Computed values

Q: What does DFT (r2SCAN) give for F6 Mg1 V1 in C2/m (+2% biaxial (100) strain at constant perpendicular cell length)?
A: The maximum site-projected spin moment is 0.836 μB, the strain energy per atom is 3.033 meV per atom and the mean in-plane stress (negative in compression) is 1.731 GPa.

Task: estimate the hybrid DFT (HSE06) result for Cl12 Ni1 Ta2 in P-1 (-3.6% axial strain along [100] at fixed cross-section).
Answer: maximum site-projected spin moment 1.692 μB

Q: What does MGGAC give for half-Heusler VCoSb (++−− spin pattern)?
A: The maximum site-projected spin moment is 1.590 μB.

Task: estimate the DFT (r2SCAN) result for O8 Ti3 V1 in C222.
Answer: maximum site-projected spin moment 0.917 μB